Q: What does r2SCAN meta-GGA give for ZrBaSi2O7 in #5?
A: The ⟨d⟩ from the Ba site to its 4 NNs is 2.543 Å.